* laitakarite (Bi4Se3) [R-3m], Rh substituting for Bi (6-fold site), 1 in 16: HSE06+D3(BJ) calculated HOMO-LUMO gap 0.065 eV
* CrAsTe(100) [Pca21, #29], 9.4 Å thick film: PBEsol+DMFT maximum dynamically screened moment of a d shell in the paramagnetic state 3.581 μ_B, maximum equal-time d-shell moment 3.767 μ_B
* soluble anhydrite (CaSO4) [P6422, #181]: hybrid DFT (HSE06) calculated widest band gap in the vicinity of the Fermi level 7.571 eV, calculated HOMO-LUMO gap 7.571 eV
* BaSr5ZrO8 [Immm, #71]: DFT (PBEsol) formation energy from the elements -2.98 eV per atom